At the r2SCAN meta-GGA level, diffusion of oxygen along the Σ3 (112)[1-10] symmetrical tilt grain boundary in face-centered cubic iridium (remark: this method missed its lab check) shows an Arrhenius activation energy for diffusion along [1-10], including any point-defect formation term of 1.17 eV, an Arrhenius activation energy for diffusion along [11-1], including any point-defect formation term of 1.84 eV, an activation energy difference relative to bulk diffusion, along the easiest direction of -1.69 eV and a difference between grain-boundary and bulk activation energies plus segregation energy (lowest-barrier direction) of -2.34 eV.